Calculated properties

Crystal; Symmetry; Method; Result
monoclinic C₇H₅CuN₄S; P2₁/c; r²SCAN+rVV10; "effective mass of electrons in the layer plane 5.4 m₀; electron DOS effective mass 5.9 m₀; conduction band effective density of states N_c at 300 K 3.6e+20 cm⁻³; CB1–CB2 separation 0.00 eV; valence-band hole effective mass 3.9 m₀; in-plane effective mass of holes 2.6 m₀"
orthorhombic Tl₂InMoF₆; Pmmn; r²SCAN+U; "effective mass of electrons in the layer plane 0.61 m₀; electron DOS effective mass 1.2 m₀; conduction band effective density of states N_c at 300 K 3.4e+19 cm⁻³; energy distance to the next-lowest conduction band with the same spin orientation 0.00 eV; energy offset to the CBM of the other spin channel 0.08 eV; valence-band hole effective mass 2.4 m₀"
monoclinic MgV₂O₂F₈; C2/m; r²SCAN+rVV10; "effective mass of electrons in the layer plane 12 m₀; electron DOS effective mass 26 m₀; conduction band effective density of states N_c at 300 K 3.3e+21 cm⁻³; CB1–CB2 separation 0.00 eV; valence-band hole effective mass 14 m₀; in-plane effective mass of holes 19 m₀"
monoclinic InRhF₆; C2/m; r²SCAN+rVV10; "effective mass of electrons in the layer plane 1.6 m₀; electron DOS effective mass 5.3 m₀; conduction band effective density of states N_c at 300 K 3.1e+20 cm⁻³; CB1–CB2 separation 0.25 eV; valence-band hole effective mass 11 m₀; in-plane effective mass of holes 7.8 m₀"
monoclinic PbInS₂Br; P2₁/m; r²SCAN+rVV10; "effective mass of electrons in the layer plane 0.38 m₀; electron DOS effective mass 0.81 m₀; conduction band effective density of states N_c at 300 K 1.8e+19 cm⁻³; CB1–CB2 separation 0.61 eV; valence-band hole effective mass 0.63 m₀; in-plane effective mass of holes 0.42 m₀"
monoclinic TbBrCl₂; C2/m; r²SCAN+rVV10; "effective mass of electrons in the layer plane 1.0 m₀; electron DOS effective mass 1.2 m₀; conduction band effective density of states N_c at 300 K 3.1e+19 cm⁻³; CB1–CB2 separation 0.37 eV; valence-band hole effective mass 1.5 m₀; in-plane effective mass of holes 2.1 m₀"
orthorhombic Mn(OH)Cl; Pnma; r²SCAN+U+rVV10; "effective mass of electrons in the layer plane 0.39 m₀; electron DOS effective mass 0.39 m₀; conduction band effective density of states N_c at 300 K 6.1e+18 cm⁻³; energy distance to the next-lowest conduction band with the same spin orientation 0.76 eV; valence-band hole effective mass 11 m₀; in-plane effective mass of holes 9.2 m₀"
triclinic Na₂B₂O₄(OH)₄·6H₂O; P1̄; r²SCAN+rVV10; "effective mass of electrons in the layer plane 2.0 m₀; electron DOS effective mass 2.4 m₀; conduction band effective density of states N_c at 300 K 9.1e+19 cm⁻³; CB1–CB2 separation 0.61 eV; valence-band hole effective mass 18 m₀; in-plane effective mass of holes 14 m₀"
monoclinic ordered VBr₁.₅Cl₀.₅; C2/m; r²SCAN+U+rVV10; "effective mass of electrons in the layer plane 1.9 m₀; electron DOS effective mass 8.0 m₀; conduction band effective density of states N_c at 300 K 5.7e+20 cm⁻³; energy distance to the next-lowest conduction band with the same spin orientation 0.02 eV; valence-band hole effective mass 5.3 m₀; in-plane effective mass of holes 3.7 m₀"
C10H6AgNO2; C2/c; r²SCAN+rVV10; "effective mass of electrons in the layer plane 4.5 m₀; electron DOS effective mass 4.2 m₀; conduction band effective density of states N_c at 300 K 2.1e+20 cm⁻³; CB1–CB2 separation 0.00 eV; valence-band hole effective mass 36 m₀; in-plane effective mass of holes 27 m₀"
orthorhombic ordered IrSBr₀.₅Cl₀.₅; Pmm2; r²SCAN+rVV10; "effective mass of electrons in the layer plane 0.14 m₀; electron DOS effective mass 2.1 m₀; conduction band effective density of states N_c at 300 K 7.8e+19 cm⁻³; CB1–CB2 separation 0.00 eV; valence-band hole effective mass 0.18 m₀; in-plane effective mass of holes 0.13 m₀"
C2H10Li2N2O8S2; C2/c; r²SCAN+rVV10; "effective mass of electrons in the layer plane 0.73 m₀; electron DOS effective mass 1.2 m₀; conduction band effective density of states N_c at 300 K 3.3e+19 cm⁻³; CB1–CB2 separation 0.30 eV; valence-band hole effective mass 28 m₀; in-plane effective mass of holes 25 m₀"
KAlH4P4O14; P-1; r²SCAN+rVV10; "effective mass of electrons in the layer plane 0.52 m₀; electron DOS effective mass 0.52 m₀; conduction band effective density of states N_c at 300 K 9.5e+18 cm⁻³; CB1–CB2 separation 1.89 eV; valence-band hole effective mass 4.3 m₀; in-plane effective mass of holes 5.1 m₀"
monoclinic C₂H₄CdIN₅; P2₁/c; r²SCAN+rVV10; "effective mass of electrons in the layer plane 0.88 m₀; electron DOS effective mass 0.87 m₀; conduction band effective density of states N_c at 300 K 2e+19 cm⁻³; CB1–CB2 separation 0.51 eV; valence-band hole effective mass 5.2 m₀; in-plane effective mass of holes 6.7 m₀"
monoclinic CrS₆F₂; C2/m; r²SCAN+rVV10; "effective mass of electrons in the layer plane 2.4 m₀; electron DOS effective mass 3.3 m₀; conduction band effective density of states N_c at 300 K 1.5e+20 cm⁻³; energy distance to the next-lowest conduction band with the same spin orientation 0.16 eV; valence-band hole effective mass 1.9 m₀; in-plane effective mass of holes 1.4 m₀"
C9H6CoN6O2; C2/m; r²SCAN+rVV10; "effective mass of electrons in the layer plane 32 m₀; electron DOS effective mass 7.8 m₀; conduction band effective density of states N_c at 300 K 5.5e+20 cm⁻³; energy distance to the next-lowest conduction band with the same spin orientation 0.00 eV; energy offset to the CBM of the other spin channel 0.28 eV; valence-band hole effective mass 40 m₀"